Simulation summary

Crystal; Space group; Theory; Result
PbFCl-type BaHCl; -; DFT (r2SCAN); "electric field gradient V_zz at Ba 0.32 ×10²¹ V/m²; electric field gradient asymmetry η at the barium nucleus 0.00; magnitude of the Ba quadrupole coupling constant 1.80 MHz; highest nuclear quadrupole resonance frequency of barium 0.900 MHz; electric field gradient V_zz at H 0.00 ×10²¹ V/m²; electric field gradient V_zz at Cl -0.96 ×10²¹ V/m²"
Li3Ba2NbN4; C2/c; hybrid DFT (HSE06); theoretical band-gap energy 3.42 eV